DFT results

Q: What does r2SCAN meta-GGA give for the TiC(210) surface (Fm-3m, cubic) (15.5 Å slab, with a stepped cut in a cell of 4.33 × 9.68 Å, on one of the slab's two faces, for the C atom 0.92 Å below the outermost atom) (remark: may depend on the slab's thickness)?
A: The q<sub>Bader</sub> is -1.75 e and the shortest C-Ti interatomic distance is 1.964 angstrom.